First-principles data

Calculations on hexagonal Ag2Au7 (P-62m) with DFT (r2SCAN) yield an elastic constant C11 of 175 GPa, an elastic constant C12 of 133 GPa, an elastic constant C13 of 106 GPa, an elastic constant C33 of 203 GPa and an elastic constant C44 of 7.7 GPa.